Simulation summary

formula; theory; remark; ΔE(triplet → singlet) [kJ mol⁻¹]
gaseous Re(HCOO)Cl4; ωB97M-V//ωB97X-D3(BJ); "the singlet is spin-contaminated, so the true gap may be twice this; strong spin-orbit coupling is left out"; 30.6